DFT results

The etch step (*O)SiF3 + CF4(g) → *OCF3 + SiF4(g) (CF4 breaking the last Si-O back bond; once the site has reacted with 2 HF) on (101) surface of α-cristobalite SiO₂ with 4.9 fluorine atoms per square nanometer (1.63 nm² cell) was studied in transition-state theory on HSE06-D3(BJ)//r²SCAN+rVV10 (remark: r2SCAN+rVV10 missed its lab check on barriers), where its log10 of the reaction rate per free site in s⁻¹ from the gas phase at 1 Torr and 25 °C equals -63.0, its log10 of the reaction rate per free site in s⁻¹ from the gas phase at 1 Torr and 250 °C equals -35.5 and its log10 of the reaction rate per free site in s⁻¹ from the gas phase at 1 Torr and 600 °C equals -20.6. The reaction Si-H* + GaMe3 → Si-GaMe2* + CH4 (ligand exchange on a hydrogen-ended surface) on H-terminated Si(111) (one H per surface Si atom) (1.15 nm² cell) was studied in transition-state theory on HSE06-D3(BJ)//r²SCAN+rVV10 (remark: not checked against measurements), where its log10 of the reaction rate per free site (s⁻¹) from the gas phase at 1 Torr and 100 °C equals -9.7, its log10 of the reaction rate per free site (s⁻¹) from the gas phase at 1 Torr and 200 °C equals -7.6, its log10 of the reaction rate per free site (s⁻¹) from the gas phase at 1 Torr and 300 °C equals -6.2, its log10 of the reaction rate per free site (s⁻¹) from the gas phase at 1 Torr and 400 °C equals -5.2, its log10 of the first-order rate constant in s⁻¹ for barrier crossing from the adsorbed state at 100 °C equals -4.2 and its log10 of the first-order rate constant in s⁻¹ for barrier crossing from the adsorbed state at 200 °C equals -0.9. Within transition-state theory on RPBE//r²SCAN+rVV10, the reaction Si2H6(g) → SiH3* + SiH3* (dissociative adsorption; SiH3 goes to the Ge atom and SiH3 to the Si atom) at the two atoms of one dimer (bare Ge and bare Si) on otherwise H-passivated Ge(001)-2×1 surface (2.56 nm² cell) (remark: r2SCAN+rVV10 missed its lab check on barriers) is found to have a log10 of the reaction rate per free site in s⁻¹ from the gas at 1 Torr and 300 °C of -5.5, a log10 of the reaction rate per free site in s⁻¹ from the gas at 1 Torr and 400 °C of -4.4 and a log10 of the reaction rate per free site in s⁻¹ from the gas at 1 Torr and 500 °C of -3.6.